Simulation summary

HISS predicts that a complex of one oxygen vacancy and added NH near the boundary between an amorphous SiO₂ film and the underlying amorphous InGaZnO₄ (atomistic model 2) (2.3 Å from interface 1 on the amorphous InGaZnO₄ side) (remark: one site in one model; a metastable level in HSE06; the passivant doesn't stay bonded at the defect; the defect moves or rebonds away from this site; includes a wider rearrangement of the stack; an unsure charge correction; the same calculation in HSE06 missed its lab check) has a +4/+3 trap level above the valence band edge of amorphous InGaZnO₄ of 1.49 eV. GGA-PBEsol gives cubic nickel (Ni) in Fm3̄m, No. 225 (under uniaxial tension along [111], all other stress components relaxed) a total magnetisation of a 1-atom cell strained 0% in tension of 0.62 μ_B, a total magnetisation of a 1-atom cell strained 1% in tension of 0.62 μ_B, a total magnetisation of a 1-atom cell strained 2.5% in tension of 0.63 μ_B, a total magnetisation of a 1-atom cell strained 5% in tension of 0.63 μ_B, a total magnetisation of a 1-atom cell strained 7.5% in tension of 0.64 μ_B and a total magnetisation of a 1-atom cell strained 10% in tension of 0.64 μ_B. GGA-PBEsol predicts that the band of the bend of CH bonded to two C and two Ta (mixed with the C-C stretch of CH bonded to two C and two Ta; the 3rd highest in wavenumber of 9 such; one mode per cell) at the reacting site after the step RuCp2 → Ru(C5H5)* + C5H5* on bare (110)-oriented Ta (1.2 nm² supercell) (remark: not checked against measurements; the product may have lower forms) has an absolute IR intensity A per cell (E-field perpendicular to the surface) of 0.3 km/mol. r²SCAN gives the Ba_Hf–F_O pair in monoclinic hafnia (-1 charge state, on the oxygen site with 3 hafnium neighbors between 2.04 and 2.14 Å) a net atomic charge from Bader analysis for one O atom 2.3 Å from the center of the defect of -1.35 e, a net atomic charge from Bader analysis for one O atom 2.5 Å from the center of the defect of -1.29 e, a net atomic charge from Bader analysis for one O atom 2.6 Å from the center of the defect of -1.28 e, a net atomic charge from Bader analysis for one Hf atom 2.7 Å from the center of the defect of 2.65 e, a net atomic charge from Bader analysis for one O atom 2.8 Å from the center of the defect of -1.35 e and a net atomic charge from Bader analysis for one O atom 3.0 Å from the center of the defect of -1.31 e.